Computed values

hybrid DFT (HSE06) predicts that Zr5Ni2(001) [C2/c, No. 15] (film 9.3 angstroms in thickness) (remark: doubtful: it includes the strain energy of another functional's geometry) has a surface energy of 1.72 J/m².
HISS+SOC predicts that the (100) surface of HfSn2GeO8 [Cmmm] (9.9 Å film) (remark: doubtful: it includes the strain energy of another functional's geometry) has a surface energy of 1.31 J/m².
DFT-PBEsol gives the (100) surface of Mg2PtPd3 [Cmmm] (6.0 Å film) a surface energy of 1.72 J/m².
PET-OMat-S+D3(BJ) (machine-learned potential) predicts that K3BP2(110) [C2/c, No. 15] (film 12.3 angstroms in thickness) has a surface energy of 0.38 J/m².